First-principles data

formula	symmetry	functional	result
C5H5CoN2S2	P2_1/c	r2SCAN+rVV10	electric field gradient V_zz at Co 11.7 ×10²¹ V/m²; η of the EFG at Co 0.94; absolute value of eQV_zz/h at the cobalt nucleus 119 MHz; highest pure quadrupole resonance frequency of cobalt 23.1 MHz
AlZrMgSc	F-43m	r2SCAN	average partial charge on scandium by Bader partitioning 1.25 e; average partial charge on magnesium by Bader partitioning 1.30 e; average partial charge on zirconium by Bader partitioning 0.04 e; average partial charge on aluminum by Bader partitioning -2.58 e
Rb2PuZrSe4	P2/m	HSE06	computed band gap 0.0 eV
InZn2Ag9	P4/mmm	r2SCAN	plasma frequency ω_p 7.72 eV; r.m.s. Fermi speed 11.9 ×10⁵ m/s; electrical resistivity times electron MFP 10.2 ×10⁻¹⁶ Ω m²; lowest Drude plasma frequency 7.30 eV; largest intraband plasma frequency 7.93 eV; ρλ product along the best axis 9.70 ×10⁻¹⁶ Ω m²
U2HfS6	C2/m	HSE06	computed minimum direct energy gap 2.05 eV
PdNaBr4	P2_1/c	r2SCAN+rVV10	computed minimum direct energy gap 0.68 eV
Sc2RhSi	Amm2	r2SCAN	formation energy per atom -0.9 eV atom⁻¹
Au6CaSi2	P4/mmm	r2SCAN	computed SOC-corrected band gap 0.00 eV
Mn6O5F7	C2	r2SCAN+U	formation energy per atom -2.4 eV atom⁻¹
Fe3NiSr4O12	Im-3m	r2SCAN+U	magnetic moment at the Ni site 1.27 Bohr magnetons; magnetic moment at the Fe site 3.29 Bohr magnetons
DyTmCu2O4	P-3m1	r2SCAN	formation energy per atom -2.6 eV atom⁻¹
Na2CaC2O6	R-3	r2SCAN	closest C–O contact distance 1.29 Å; closest Ca–O contact distance 2.33 Å; closest Na–O contact distance 2.34 Å